Calculated properties

CuCl(110) (F-43m) grown on Si(110) (Fd-3m)
functional: r2SCAN+rVV10 with HSE06 band edges
remark: this method missed its lab check
VBM of CuCl relative to Si: -0.53 eV
CBM of CuCl relative to Si: 0.71 eV

F-43m InP(100) on I-42d CdSnP2(100), fit 2
functional: hybrid DFT (HSE06)
remark: not checked against measurements
VBM of InP relative to CdSnP2: -0.05 eV
CBM of InP relative to CdSnP2: 0.13 eV

MoS2(0001) (P63/mmc) grown on CaZn2P2(0001) (P-3m1)
functional: r2SCAN+rVV10 with HSE06 band edges
VBM of MoS2 relative to CaZn2P2: -0.66 eV
CBM of MoS2 relative to CaZn2P2: -0.71 eV

K2SiF6(111) (Fm-3m) grown on KI(110) (Fm-3m)
functional: r2SCAN+rVV10 with HSE06 band edges
VBM of K2SiF6 relative to KI: -4.40 eV
CBM of K2SiF6 relative to KI: 1.09 eV